Within DFT-LDA, RuIr₃O₈ [R3̄, rhombohedral] is found to have a theoretical energy band gap of 0.00 eV.
CaAgSI [R3̄m, rhombohedral] was studied in DSH, where its theoretical energy band gap equals 3.47 eV.
Ta₂WRu₂ [I4mm, tetragonal] was studied in WC, where its theoretical energy band gap equals 0.00 eV.
Within PBEsol+SOC, BeCd₃SeTe₃ [P3m1, trigonal] is found to have a theoretical energy band gap of 0.23 eV.
Within rMS-RPBEl, NbMo2Si6 [C222] (+1% biaxial strain in the (001) plane) is found to have a theoretical energy band gap of 0.00 eV.
GeSiC [Imm2, orthorhombic] (+3% strain applied along the [100] axis) was studied in HSE12 (remark: doubtful), where its theoretical energy band gap equals 0.67 eV.
CsSbTeO₆ [P312, trigonal] was studied in AK13, where its theoretical energy band gap equals 3.76 eV.
TiMoNbIr [F4̄3m, cubic] (same cell size and shape as TiTaNbIr) was studied in HSE06 hybrid DFT, where its theoretical energy band gap equals 0.00 eV.
Within HSE06 hybrid DFT, Sr₃LaY₃O₉ [R3, rhombohedral] is found to have a theoretical energy band gap of 5.04 eV.
Ge₃Si₃C₂ [Pmm2, orthorhombic] was studied in HISS, where its theoretical energy band gap equals 0.63 eV.
Na₂InAsIBr₅ [P1, triclinic] was studied in HSE06 hybrid DFT, where its theoretical energy band gap equals 1.87 eV.
In₂GaAl₂P₅ [R3m, rhombohedral] was studied in HSE06 hybrid DFT, where its theoretical energy band gap equals 1.96 eV.